{"compound": "HgZn4Te5", "space_group": "I-4m2", "system": "Bi substituting for Te (site 1 of 3), 1 in 25", "method": "DD-RSH-CAM", "remark": "doubtful", "total spin magnetic moment of the cell [μB]": 1}
{"compound": "PdSr4Zn3", "space_group": "Pmm2", "system": "neutral missing Zn atom (site 1 of 3), 32 atoms per supercell, pure elements as reference", "method": "DFT-HSE06", "remark": "doubtful: it includes the strain energy of another functional's geometry", "formation energy [eV]": 0.64}
{"compound": "BaO3Sr2", "space_group": "Immm", "method": "rigid-ion Morse (force field)", "lowest zone-center optical phonon frequency (negative if imaginary) [cm^-1]": 95.49}
{"compound": "AgCsSe4", "space_group": "P2_12_12_1", "system": "neutral missing Ag atom, 24 atoms per supercell, pure elements as reference", "method": "DFT-r2SCAN", "formation energy [eV]": 1.03}
{"compound": "MoNb7", "space_group": "I4/mmm", "method": "DFT-r2SCAN", "average DOS within approximately ±0.2 eV of the Fermi level [states/eV per atom]": 1.255}
{"compound": "Ti2NbTa2C5", "space_group": "R-3m", "system": "neutral Ta vacancy, 40-atom cell, from the pure elements", "method": "mBEEF", "remark": "doubtful: it includes the strain energy of another functional's geometry", "formation energy [eV]": 5.38}
{"compound": "Pb2Sn6Se7S", "space_group": "Cm", "method": "r²SCAN+rVV10", "effective mass of electrons [m0]": 0.20}
{"compound": "rhombohedral BaTiO3", "space_group": "R3m", "system": "Pb substituting for Ti, 1 in 7", "method": "DFT-r2SCAN", "a [Å]": 5.730, "c-axis lattice parameter [Å]": 7.040, "average nearest-neighbor distance at the 3-coordinate dopant site [Å]": 2.136, "relative change in volume per atom [%]": 2.707}